Crystal  Space group  System  Functional  Remark  Result
(010)-oriented monoclinic AgCd2GaSe4 surface  Cm, no. 8  6.3 Å thick layer  HSE06  -  VBM depth below vacuum 6.0 eV
orthorhombic WMo3Se6Te2  Imm2, no. 44  neutral W on the Te site, 24-atom supercell, elemental reference states  HSE06  doubtful: it includes the strain energy of another functional's geometry  energy of formation 5.3 eV
(010)-oriented orthorhombic SrLaAuSTe2 surface  Cmcm, no. 63  14.4 Å thick layer  TM  -  electron affinity χ 2.9 eV
tetragonal Y3RuAu2  P4/mmm, no. 123  -  vdW-DF2  doubtful: it includes the strain energy of another functional's geometry  E_f -0.8 eV per atom
hexagonal SnCo3Ge2  P6/mmm, no. 191  -  optPBE-vdW  -  average DOS within approximately ±0.4 eV of the Fermi level 0.547 states/eV per atom
(11-20)-oriented trigonal MgZn2N2 surface  P-3m1, no. 164  5.0 Å thick layer  PBEsol  -  surface energy σ 1.9 J/m²
monoclinic BaSrPtO3  C2/m, no. 12  -  PBEsol  -  calculated max. energy gap near EF 0.540 eV; calculated E_LUMO − E_HOMO 0.540 eV
orthorhombic HfWSi  Pnma, no. 62  Li-for-W substitution, 1 out of 8  PBEsol  -  average DOS within approximately ±0.4 eV of the Fermi level 0.368 states/eV per atom
orthorhombic TaNbGe  Pnma, no. 62  In-for-Ge substitution, 1 out of 8  r²SCAN+SOC  -  average DOS within approximately ±0.4 eV of the Fermi level 0.345 states/eV per atom
(110)-oriented tetragonal Cd2OSe surface  I-42d, no. 122  7.9 Å thick layer  HSE06  -  average nearest-neighbor distance ⟨dNN⟩ 2.248 Å; slab thickness d between the centres of the outermost atoms 6.635 Å; minimum nearest-neighbour distance 2.082 Å
fluorite-type NiSi2  -  Sc-for-Ni substitution, 1 out of 8  HSEsol  -  average DOS within approximately ±0.4 eV of the Fermi level 0.242 states/eV per atom
InSnBi  -  film with its surfaces parallel to the (100) planes, slab thickness of about 9 Å  GAM  -  work function φ 3.8 eV